Calculated properties

Compound, Symmetry, lab value, Theory, Bandgap calculated with spin–orbit coupling (SOC) [eV]
La2AgAu, Pmn21, -, r²SCAN, 0.00
AuTl2, No. 140, "band gap 0 eV (CuAl2 type (C16), metastable, a metal, no gap)", r²SCAN, 0.00
La2RuAuIn, P21/m, -, r²SCAN, 0.00
Mg3PdAu, No. 63, -, r²SCAN, 0.00
BaCaAuSi3, No. 69, -, r²SCAN, 0.00
Sc2Au3Zn5, Cmc21, -, r²SCAN, 0.00
Sc3RuAl3Sn2, P-62m, -, r²SCAN, 0.00
Sc8P3Te3S, No. 166, -, r²SCAN, 0.00
CaTa3S6, No. 193, -, HSE06, 0.00
AcSi7P10, P1, -, r²SCAN, 0.00
LiMgPtAl, No. 216, -, r²SCAN, 0.00
ScHfAu6, No. 12, -, r²SCAN, 0.00
LuPt2Si, Pnma, -, r²SCAN, 0.00
Sr2Rh5Bi4, No. 69, -, r²SCAN, 0.00
HfReSi, P-62m, -, r²SCAN, 0.00
TaNbC2, P4/mmm, -, r²SCAN, 0.00
Ni14PdPt, No. 38, -, r²SCAN, 0.00
Mg4RhPt3, No. 123, -, r²SCAN, 0.00
TlFeHfS3, No. 63, -, r²SCAN, 0.00
Hf5Rh6Pd, Immm, -, r²SCAN, 0.00
Ti2Ni2Au, No. 127, -, r²SCAN, 0.00
Pt4Ge2Bi3, No. 12, -, r²SCAN, 0.00
Ir2TaSi, No. 63, -, r²SCAN, 0.00
TaFe2Zn, Fm-3m, -, r²SCAN, 0.00
La7PdPt4, No. 8, -, r²SCAN, 0.00
CaPtGa2, No. 63, -, r²SCAN, 0.00
MgAu4Ga, No. 65, -, r²SCAN, 0.00
K4PaNp3O12, No. 12, -, r²SCAN, 0.45
Co2AuSn4, R-3m, -, r²SCAN, 0.00
LaRhSbO, P4/nmm, -, r²SCAN, 0.00
Zr3Ru4Sb, No. 166, -, r²SCAN, 0.00
TaNiPt4, No. 65, -, r²SCAN, 0.00